Q: What does HSE06+SOC give for free carriers (electrons) in La1 O6 Sb1 Sn1 in No. 149?
A: The Seebeck coefficient at 300 K (doping 1e+18 per cm³) is -386 μV/K, the Seebeck coefficient at 300 K (doping 1e+19 per cm³) is -197 μV/K and the Seebeck coefficient at 300 K (doping 1e+20 per cm³) is -61 μV/K.

Q: What does r2SCAN+SOC give for free carriers (electrons) in Lu3 O6 Sc1 in No. 148?
A: The highest power factor over relaxation time (300 K) is 2.8 ×10¹⁰ W/(m K² s), the highest power factor over relaxation time (600 K) is 7.1 ×10¹⁰ W/(m K² s) and the highest power factor over relaxation time (900 K) is 11 ×10¹⁰ W/(m K² s).